First-principles data

We ran DFT (LDA) on tetragonal AgO2Sr (No. 123) and found that its Debye temperature ΘD from the average sound velocity is 408.4 K.